Computed values

Task: estimate the DFT-PBEsol result for Sb migration along the fcc Ir Σ11 (113)[1-10] symmetric tilt GB (remark: the same calculation in r2SCAN missed its lab check).
Answer: ΔE for moving the solute from its most stable bulk Ir site to the segregation site (negative = downhill) -0.65 eV